* orthorhombic S2 W1 (space group Pmn2₁, no. 31): DFT (LDA) density of states within about 0.4 eV of the Fermi level 0.295 states/eV per atom
* CoPd8 (space group I4/mmm), neutral Pd vacancy (next to 1 Co and 11 Pd), 27-atom cell: DFT (PBEsol) density of states within about 0.4 eV of the Fermi level 1.393 states/eV per atom, spin polarisation near the Fermi level -36.19 %, largest spin moment on one atom 2.245 μB
* tetragonal Ge1 Mo1 Si3 W1 (space group P4/mmm, no. 123): MS-PBEl density of states within about 0.4 eV of the Fermi level 0.136 states/eV per atom
* tetragonal Ba1 Ge2 In4 (space group P4₂/mnm, no. 136): DFT (LDA) density of states within about 0.4 eV of the Fermi level 0.466 states/eV per atom
* rhombohedral N3 Nb1 Ta5 (space group R3, no. 146), Sb-for-Ta substitution (site 3 of 3), 1 in 20: DFT (r2SCAN) density of states within about 0.4 eV of the Fermi level 0.441 states/eV per atom
* trigonal Hf3 S8 Te2 Zr2 (space group P3̄m1, no. 164): BEEF-vdW density of states within about 0.4 eV of the Fermi level 0.229 states/eV per atom
* hexagonal Al1 In1 Mg4 Pt2 (space group P6̄m2, no. 187): DFT (LDA) density of states within about 0.4 eV of the Fermi level 0.297 states/eV per atom
* tetragonal Ga1 Nb1 Zn2 (space group P4/mmm, no. 123), neutral Ga vacancy, 32-atom cell: HISS density of states within about 0.4 eV of the Fermi level 0.222 states/eV per atom
* L21 MnCo₂Si: WC density of states within about 0.4 eV of the Fermi level 0.366 states/eV per atom, largest spin moment on one atom 3.019 μB [expt.: ordered moment 3.57 μB (Heusler, for Mn)]
* monoclinic In1 La3 O3 (space group C2/m, no. 12), neutral O vacancy (site 2 of 3), 28-atom cell: HISS+SOC (remark: doubtful) density of states within about 0.4 eV of the Fermi level 0.170 states/eV per atom
* Mo3Cu4Al4 (space group Cm): OFR2 density of states within about 0.4 eV of the Fermi level 0.517 states/eV per atom
* orthorhombic Al1 Pd1 Pt1 (space group Pnma, no. 62): SCAN density of states within about 0.4 eV of the Fermi level 0.329 states/eV per atom